Simulation summary

PdIn [P213], (001) surface, 10.4 Å film | LDA (remark: doubtful) | density of states within about 0.2 eV of the Fermi level: 0.347 states/eV per atom
CuPdAsO (100) [P4/nmm, no. 129], 7.8 Å film | r²SCAN | density of states within about 0.2 eV of the Fermi level: 0.444 states/eV per atom